{"formula": "dried amorphous SiO2, with strained, exposed Si and 1.4 free OH per nm²", "case": "O atom (in CO2; bonded to C, and to Si of the surface) of reacted CO2 (inserted into a surface Si-O bond), coverage 0.69 per nm²", "xc": "PBEsol ΔSCF on r2SCAN+rVV10 geometries", "remark": "its lab check passed, but had no case like this; one small patch, and a learned potential made the glass; the surface is metastable, as it has a lower form; other products may be lower", "core-level O 1s binding energy (from the vacuum level of the adsorbate-free surface, calibrated to one measured line) [eV]": 538.98, "core-level O 1s binding-energy shift (relative to the substrate's own line) [eV]": 0.80}